Ti5Mo2 (space group R-3m) by r²SCAN → density 6.21 g cm⁻³, E_compound − E_competing phases 48 meV per atom, E_coh per atom 4.98 eV atom⁻¹, density of states at the Fermi level 0.96 per eV per atom
Sr2SbF (space group R-3m) by r²SCAN → density 4.55 g cm⁻³, E_compound − E_competing phases 364 meV per atom, E_coh per atom 3.78 eV atom⁻¹